Calculated properties

formula & symmetry & functional & r2SCAN gap with the coupling [eV] \\
\hline
K2Sb2TeS3 & No. 1 & r2SCAN with spin–orbit coupling & 1.27 \\